At the r²SCAN (VASP) level, Zn on Au's site at the coherent twin boundary on (111) in Au [Fm-3m] (remark: not checked against measurements) shows an E_seg at the site nearest the fault plane, negative for binding of -0.010 eV.

At the BEEF-vdW on rescaled rev-vdW-DF2 geometries level, S in place of one Al atom 2.9 Å below the Al-terminated NiAl(100) surface (remark: the same calculation in rev-vdW-DF2 missed its lab check on pure metals; run without spin, though it may be magnetic) shows an E_seg (vs. equivalent site 5.7 Å deep, negative when this site is preferred) of -0.52 eV.

At the rev-vdW-DF2 level, In substituted for one N atom 0.8 Å below the N-terminated ε-TaN(10-11) surface (off-site relaxation of In) (remark: this method missed its lab check on pure metals; reference state: metastable, as a structure with a displaced host atom lies over 1 eV lower) shows an E_seg (vs. equivalent site 4.8 Å deep, negative when this site is preferred) of -9.20 eV.

According to RPBE on r²SCAN geometries, titanium on a hafnium site at a coherent twin boundary on (111) passing through the cation plane in hafnium(III) nitride [Fm-3m] (remark: not checked against measurements; the reference site may not be converged) has an E_seg at the site nearest the fault plane, negative for binding of 0.263 eV and an E_seg at the most stable site near the fault, negative for binding of 0.100 eV.